DFT results

We ran r²SCAN on tetragonal ScCoPt<sub>2</sub> [P4/mmm, No. 123] and found that its quadrupole coupling size (Co) is 22.1 MHz and its highest NQR line (Co) is 4.73 MHz.
When triclinic Li<sub>2</sub>BaPtCl<sub>8</sub> [P-1, No. 2] is calculated with r2SCAN+rVV10, the nearest neighbours (Pt–Cl) is 2.32 Å, the nearest neighbours (Li–Cl) is 2.34 Å and the nearest neighbours (Ba–Cl) is 3.09 Å.